DFT results

CF4 adsorbed on Si(111) with monolayer CH3 termination of the top Si atoms, coverage 0.87 per nm², intact / ωB97M-V//r2SCAN+rVV10 (remark: not checked against measurements) / adsorption energy E_ads (negative = exothermic) -0.16 eV
adsorbed CH3N on Co(0001) / rev-vdW-DF2 (remark: this method missed its lab check) / ΔE_form with CH4, NH3 and H2 gases as the energy reference 0.34 eV
the gas-phase ion-pair formation e⁻ + Nb(SH)3 → Nb(SH)2⁺ + SH⁻ + e⁻ / B2GP-PLYP-D3(BJ)//ωB97X-D3(BJ) (remark: not checked against measurements; the neutral has a lower form) / thermochemical onset at 0 K 8.63 eV
a free-standing (010) film of 6 cation layers cut from polar orthorhombic (Pca21) HfO2, polar axis c, with 2 × (O added as a peroxide) on each face per 26 Å² cell / r2SCAN on r2SCAN+rVV10 geometries (remark: not checked against measurements) / E_surf (mean of both faces, relative to the crystal and free O2 at 0 K) 2.24 J/m2 / energy with respect to the bulk monoclinic (P21/c) phase and isolated O2 at 0 K 675.3 meV per cation / total energy of the corresponding bulk phase relative to the bulk m-phase (P21/c) 61.7 meV per cation / oxygen adsorption energy E_ads per adatom in the peroxo configuration, with respect to the clean film and O2 (exothermic if negative) 0.132 eV / absolute vacuum-level difference between the two surfaces 1.31 eV
a-InGaZnO4 obtained at a quenching rate of 270 K ps⁻¹, H atom (of a hydroxyl; nearest O at 0.975 and 2.48 Å; its O has Ga at 1.93 Å (which has 4 O), In at 2.35 Å (6 O)) at interstitial H (charge +1; as a hydroxyl; nearest metals Ga at 2.4 Å, In at 2.6 Å, In at 2.8 Å, Zn at 2.9 Å and Ga at 3.1 Å) / LAK on r2SCAN geometries (remark: such values missed their lab check, which had only other elements; a learned potential made the glass) / ²H NMR quadrupolar coupling parameter C_Q 0.274 MHz / EFG tensor asymmetry 0.02
antipolar orthorhombic (Pbca) Hf0.5Zr0.5O2 with Mg on 3.12% of the cation sites and compensating vacancies on 1.56% of the O sites, clamped to the polar phase's (001) plane at -2% biaxial strain, in its own lowest orientation, one quasi-random Zr16Hf15MgO63 cell / r2SCAN+rVV10 / CN_eff(O) 3.4 / mean bond length of oxygen atoms 2.135 angstrom
β-Si3N4, iridium replacing silicon, net spin 1 μB at charge 0 and 2 μB at charge -1 / HSE06 (remark: the spin is unsure; such values missed their lab check) / luminescence band width at 0 K for capture of an electron by the defect with charge 0 0.54 eV / FWHM at 0 K of the luminescence from hole capture by a centre of charge -1 0.54 eV
SiO2(101) (α-cristobalite, single SiOH: 4.9 nm⁻²), O atom (in Cl2HOSi; bonded to H and Si; accepting an H bond from O, donating an H bond to O) of the adsorbed product of the step O-SiCl3* + H2O → O-SiCl2(OH)* + HCl (earlier: SiCl4 binds at O-H and loses Cl as HCl), coverage 0.61 per nm² / r2SCAN ΔSCF on r2SCAN+rVV10 geometries (remark: its lab check passed, but had no case like this; the product may have lower forms) / E_B(O 1s) (adsorbate-free surface E_vac = 0, calibrated to one experimental line) 538.53 eV / O 1s chemical shift referenced to the substrate's own O 1s line 0.56 eV / initial-state part of BE(O 1s) − BE(substrate O 1s) 0.22 eV / final-state contribution to the O 1s core-level shift relative to the substrate peak 0.34 eV
gas-phase reaction Al(CH3)I2 → AlI + CH3I / ωB97M(2)//PBE0-D3(BJ) (remark: the same calculation in ωB97M-V missed its lab check on main-group barriers; the program warned about an electronic state) / activation enthalpy at 298 K (one step) 392.0 kJ/mol
clean (110) surface of molybdenum, C atom (in C4H9S; bonded to 2 H and 2 C; the higher in binding energy of 2 such) of reacted BuSH (split into C4H9S (on Mo) and H (on Mo)), coverage 0.89 per nm² / r2SCAN ΔSCF on r2SCAN+rVV10 geometries (remark: not checked against measurements; other products may be lower) / core-level C 1s binding-energy shift (relative to C bonded to 2 H and 2 C in gaseous BuSH, 1.52 and 1.53 Å from its heavy neighbours, after adding the adsorbate-free surface's work function) -0.97 eV / initial-state part of the C 1s shift (relative to C bonded to 2 H and 2 C in gaseous BuSH, 1.52 and 1.53 Å from its heavy neighbours, after adding the adsorbate-free surface's work function) 0.90 eV / final-state (screening) part of the C 1s shift (relative to C bonded to 2 H and 2 C in gaseous BuSH, 1.52 and 1.53 Å from its heavy neighbours, after adding the adsorbate-free surface's work function) -1.87 eV
hydroxylated monoclinic ZrO2(-111), with 4.5 bridging OH per nm², reaction O-H* + MoO2Br2 → O-MoO2Br* + HBr, 1.33 nm² cell / rev-vdW-DF2//r2SCAN+rVV10 (remark: not checked against measurements) / reaction energy to the adsorbed products, relative to the separated reactants -1.90 eV / ΔE_rxn (separated reactants → separated products) -1.55 eV / ΔE_des (gaseous product) 0.35 eV
Co(Me-amd) adsorbed on Si-terminated CoSi2(111), Me-amd: N,N'-dimethylacetamidinate / RPBE//rev-vdW-DF2 (remark: the same calculation in rev-vdW-DF2 missed its lab check) / formation energy referenced to solid Co and gas-phase CH4, NH3 and H2 4.08 eV